Within r²SCAN-D4//ωB97X-D3(BJ), the gas-phase dissociation ZrCl2(NH2)2 → ZrCl2(NH2) + NH2 (remark: not checked against measurements) is found to have a bond dissociation energy (BDE) at 0 K of 4.07 eV.

An In atom (bonded to 4 O and 1 H; to 6 O without the defect; 1.91 Å from the defect) at an O vacancy holding one H (charge -1; as H on metal; the missing O was bonded to 3 In and 1 Zn; nearest metals In at 2.1 Å, Zn at 2.3 Å, In at 2.5 Å, In at 2.8 Å and Ga at 3.0 Å) in amorphous InGaZnO₄ was studied in r2SCAN (remark: not checked against measurements; a learned potential made the glass; it may ionize in a larger cell; metals trap two of the electrons, and in HSE06 such forms are almost never as stable as charge +1; includes a lasting rearrangement of the glass; without the cell's charged background, about 0.2 eV higher per unit of positive charge; with the core hole its sign may differ), where its initial-state chemical shift of the In 1s binding energy from its mean in the defect-free film equals 0.35 eV and its In 1s binding energy shift without final-state effects, relative to the same atom in the absence of the defect equals 0.43 eV.

Within rev-vdW-DF2//r²SCAN+rVV10, a full inhibitor layer of iodoethane (bound by EtI + H* → C2H5* + HI) on amorphous Si₃N₄ film surface with NH₂ and NH site densities of 4.3 and 4.3 nm⁻², respectively (1.16 nm² supercell, coverage of 5.2 molecules/nm²) (remark: r2SCAN+rVV10 missed its lab check on layers' densities and losses; one patch of a glass that a learned potential made; the full layer is unfavourable at 200 °C and 100 Pa; the slab has a lower form; this layer may not form) is found to have an average reaction energy per molecule of 0.22 eV and an energy change on re-adsorption of the most loosely bound inhibitor molecule of 0.46 eV.

Within DD-PBE0 on HSE06 geometries, Zr substituting for Si complexed with the O self-interstitial (Zr_Si–Oᵢ) in quartz (silicon(IV) oxide) in P3₂21, no. 154 (charge +2, spin 1, about C1 symmetry, nucleus: O with 2 Si at 1.62 Å, 2.85 Å from the atom with the most spin) is found to have a ¹⁷O Fermi contact term of -1.92 MHz, an electron–nuclear dipolar coupling constant T for ¹⁷O (A∥ = A_iso + 2T) of -0.90 MHz, a C_Q(¹⁷O) of -5.44 MHz and a spin density integrated over the atom's Voronoi cell of 0.006 electrons.

Within RPBE on rescaled rev-vdW-DF2 geometries, O diffusing outward at the Rh(110) surface (oxygen at 1.6 atoms/nm², resurfacing from the most favorable site at most 2.15 Å deep to the most favorable surface site) is found to have an effective barrier for the overall process, ZPE not included of 0.56 eV.

The recoil ejection of SiCl from the surface of Cl-covered Si(111) with one Cl adsorbed on each first-layer Si atom (kick 50° from the outward normal at a random open azimuth to the group SiCl as a whole, which has 3 Si-Si bonds to the surface and whose Si lies 2.06 Å below the highest atom, 1.15 nm² cell at 0 K) was studied in r²SCAN molecular dynamics (remark: not checked against measurements), where its estimated outward kinetic energy of the ejected SiCl after a recoil of 8.811 eV equals 0.37 eV, its estimated outward kinetic energy of the ejected SiCl after a recoil of 9.813 eV equals 0.73 eV and its estimated outward kinetic energy of the ejected SiCl after a recoil of 13.84 eV equals 2.44 eV.

The reaction O-H* + MoO2Cl2 → O-MoO2Cl* + HCl at a full inhibitor layer of hexanethiol (bound by HexSH + OH* → C6H13S* + H2O; 4.5 per nm²), less one molecule per cell, on amorphous Al₂O₃ with 7.2×10¹⁴ OH/cm² (simulation cell cross-section 1.11 nm²) was studied in HSE06-D3(BJ)//r²SCAN+rVV10 (remark: not checked against measurements; from a constrained structure, not a true saddle; one patch of a glass that a learned potential made; the slab has a lower form), where its apparent barrier (transition state vs. separated reactants) equals 0.24 eV and its activation barrier from the adsorbed state equals 0.90 eV.

anatase-type TiO₂ containing 1 oxygen vacancy and 2 Ti-site Sc for every 12 formula units (lowest-energy arrangement identified, zero stress, space group P1, ideal anatase setting with a ≤ b, monodomain, clamped (constant-strain) response at 0 K) was studied in LDA (remark: the same calculation in r2SCAN+rVV10 missed its lab check; the cell is polar, so this may be a frozen ferroelectric's response), where its large-signal permittivity along b over ±1 MV/cm equals 43.2, its field-induced polarization at 1 MV/cm along the b axis, for the stiffer field polarity equals 3.14 μC cm⁻², its volumetric capacitive energy density at 1 MV cm⁻¹ along b, for the field sign giving the smaller induced polarization equals 1.50 J/cm³, its b-axis polarisation at 1 MV/cm relative to zero field (softer sense) equals 4.33 μC cm⁻² and its volumetric capacitive energy density at 1 MV cm⁻¹ along b, for the field sign giving the larger induced polarization equals 2.29 J/cm³.

An In atom (bonded to 3 O at 2.08 to 2.16 Å and 1 N at 2.16 Å; bonded to the added N; 6.0 Å into the amorphous InGa3Zn2O8 from the interface) at an O vacancy with added N (charge -1; 6.2 Å into the amorphous InGa3Zn2O8 from the interface) in a stack of a-HfO₂ on a-InGa₃Zn₂O₈ was studied in r²SCAN ΔSCF on HSE06 geometries (remark: atoms' shifts narrowly missed their lab check; one small model of the interface; includes a wider rearrangement of the stack), where its In 3d CLS vs. the same atom with the defect absent equals -0.28 eV.

Within HSE06 on r²SCAN+rVV10 geometries, wurtzite AlN with 16.7% Sc on the cation sublattice ((0001) film, +1% epitaxial strain, one Al₄₀Sc₈N₄₈ SQS supercell) (remark: this method missed its lab check) is found to have a calculated E_g (counting any defect levels) of 4.96 eV.

Within RPBE//rev-vdW-DF2, CCHCHC(O)CHC on the (10-15) surface of ruthenium (remark: the same calculation in rev-vdW-DF2 missed its lab check) is found to have a formation energy referenced to gas-phase CH₄, H₂O and H₂ of 8.12 eV.

the reaction cyclo[CCHCHCHCH]* → cyclo[CCCHCHCH]* + H* on Al-terminated γ-TiAl(110) was studied in harmonic transition-state theory on optB88-vdW//rev-vdW-DF2 (remark: the same calculation in rev-vdW-DF2 missed its lab check on barriers), where its 200 °C forward rate constant, log10(k/s⁻¹) equals 12.8, its 300 °C forward rate constant, log10(k/s⁻¹) equals 12.9, its 400 °C forward rate constant, log10(k/s⁻¹) equals 13.0 and its 300 °C reverse rate constant per site at unit coverages, log10(k/s⁻¹) equals 2.3.

Within r2SCAN, Sn substituting for Hf complexed with the O self-interstitial (Sn_Hf–Oᵢ) in baddeleyite-type hafnium(IV) oxide (charge +1, C1 symmetry, atom: the defect's O, with 1 O and 2 Hf as neighbours) is found to have a single-atom spring constant k_max along the stiffest direction with all other atoms clamped of 25.2 eV/Å², a middle eigenvalue of the on-site force-constant matrix with all other atoms held fixed of 14.9 eV/Å² and an on-site force constant along the softest direction (all other atoms fixed) of 5.67 eV/Å².

Within B3LYP-D4/C-PCM with no outer waters, the monocation [Ru(C₂O₄)(H₂O)₄]⁺ in water solution (octahedral, doublet, ligand bound by 2 carboxyl O; ligand, in any protonation state: oxalate) is found to have an oxygen–hydrogen bond length for the most positive hydrogen of 0.974 Å, a zero-point energy correction of 340.9 kJ mol⁻¹ and a coordination number of the Ru center of 6.

A C atom (in C2H5Zn; bonded to 2 H, C and Zn) of the adsorbed product of the step O-H* + ZnEt2 → O-ZnEt* + C2H6 on hydroxylated anatase TiO₂(001) surface (4.7 terminal OH/nm²) (coverage = 0.78/nm2) was studied in r²SCAN ΔSCF on r²SCAN+rVV10 geometries (remark: not checked against measurements; the real surface's full reconstruction is left out; the product may have lower forms), where its core-level C 1s binding-energy shift (relative to C bonded to 2 H, C and Zn in gaseous ZnEt2) equals -0.56 eV, its initial-state part of the C 1s shift (relative to C bonded to 2 H, C and Zn in gaseous ZnEt2) equals 0.47 eV and its final-state (screening) part of the C 1s shift (relative to C bonded to 2 H, C and Zn in gaseous ZnEt2) equals -1.03 eV.

Within HSE06-D3//r²SCAN+rVV10, adsorbed Si₂H₆ on a fluorinated wz-ZnO (10-10) surface carrying 11.9 F atoms per nm² (undissociated, 0.75 molecules/nm²) (remark: not checked against measurements; the surface is metastable, as it has a lower form; at best metastable, as a reacted form is lower in r2SCAN+rVV10) is found to have an E_slab+ads − E_slab − E_ads,free of -0.53 eV.